First-principles data

When CsTlK2S2 (space group Pmn21) is calculated with DFT (PBEsol) (remark: doubtful: the cell and its end members may not have kept one structure), the ΔE_mix vs. Pnma CsKS and Pnma TlKS is 1.890 meV atom⁻¹.